Simulation summary

Compound	Symmetry	Case	Method	N(E) within ~0.4 eV of E$_{F}$ [states/eV per atom]
SrIn$_{2}$	Cmcm	-	GGA-PBE	0.193
RhAl3	P4/mmm	Zn substituting for Rh, 1 in 8	GGA-PBE	0.402